Calculated properties

Calculations on the (100) surface of HgP2 (Pna21) (19.6 Å film) with HSE yield a calculated band gap of 1.88 eV. With HISS, we obtain for MnSe2O5(001) (C2/c) (5.1 Å film) a calculated band gap of 4.98 eV.